DFT results

Within r2SCAN, orthorhombic CuMnTe2 (No. 33) is found to have a density of 5.58 g/cm³, a cohesive energy of 3.20 eV/atom and a states at Fermi level of 0.368 per eV per atom.

NiCr2O7 (P21) was studied in r²SCAN+U, where its net moment equals 0.00 μB per atom.